Simulation summary

formula  symmetry  case  method  remark  energy measured from that of the Pm ordering with an unlike-pair fraction of 62% [meV atom⁻¹]
In$_4$NPAs$_2$  Pm  Pm chemical order, 46% hetero-pairs  HSE06  doubtful: it includes the strain energy of another functional's geometry  19.37